DFT results

Formula & Space group & Functional & Result \\
\hline
PtGeO4 & C2/m & r2SCAN+rVV10 & average Bader volume of Pt 12.9 Å³; average Bader volume of Ge 6.8 Å³; average Bader volume of O 11.8 Å³ \\
CaAu4Ga2Sn & R-3m, no. 166 & r2SCAN & average Bader volume of Ca 14.0 Å³; average Bader volume of Au 25.2 Å³; average Bader volume of Ga 15.4 Å³; average Bader volume of Sn 20.4 Å³ \\
HfBr2Cl6 & C2/c, no. 15 & r2SCAN+rVV10 & average Bader volume of Hf 11.9 Å³; average Bader volume of Br 30.9 Å³; average Bader volume of Cl 31.3 Å³ \\
Ag2SiF7 & C2/c, no. 15 & r2SCAN+rVV10 & average Bader volume of Ag 16.5 Å³; average Bader volume of Si 2.3 Å³; average Bader volume of F 12.1 Å³ \\
C36H28Fe3N10S2 & P-1, no. 2 & r2SCAN+rVV10 & average Bader volume of Fe 9.6 Å³; average Bader volume of C 10.7 Å³; average Bader volume of N 12.5 Å³; average Bader volume of H 6.5 Å³; average Bader volume of S 32.4 Å³ \\
Lu5Ga3O & I4/mcm, no. 140 & r2SCAN & average Bader volume of Lu 16.7 Å³; average Bader volume of Ga 31.5 Å³; average Bader volume of O 13.1 Å³ \\
Cs4Cd2PbSn & Amm2, no. 38 & r2SCAN & average Bader volume of Cs 45.8 Å³; average Bader volume of Cd 41.4 Å³; average Bader volume of Pb 57.3 Å³; average Bader volume of Sn 56.1 Å³ \\
Rb2PtAuO4 & Amm2, no. 38 & r2SCAN & average Bader volume of Rb 27.0 Å³; average Bader volume of Pt 24.5 Å³; average Bader volume of Au 23.0 Å³; average Bader volume of O 15.9 Å³ \\
CaMgAu2Ga2 & P-3m1, no. 164 & r2SCAN & average Bader volume of Ca 14.4 Å³; average Bader volume of Mg 6.0 Å³; average Bader volume of Au 30.4 Å³; average Bader volume of Ga 19.5 Å³ \\
C14H13NO2 & P-1 & r2SCAN+rVV10 & average Bader volume of C 10.2 Å³; average Bader volume of H 6.1 Å³; average Bader volume of O 16.2 Å³; average Bader volume of N 14.2 Å³ \\
Y3IrO7 & Cmcm, no. 63 & r2SCAN & average Bader volume of Y 12.3 Å³; average Bader volume of Ir 11.8 Å³; average Bader volume of O 13.4 Å³ \\
Sc2Ni12P7 & P-6, no. 174 & r2SCAN & average Bader volume of Sc 10.3 Å³; average Bader volume of Ni 10.4 Å³; average Bader volume of P 14.4 Å³ \\